Compound	Method	Remark	Energy barrier for gold-vacancy migration parallel to [1$\bar{3}$0] [eV]
boundary self-diffusion in fcc Au along the Σ5 (310)[001] STGB	r2SCAN	this method missed its lab check; may depend on the cell's width	0.35